Simulation summary

## PdV3 in No. 65
r2SCAN meta-GGA results
interband ε2 at 3 eV: 23
interband ε2 at 5 eV: 7.9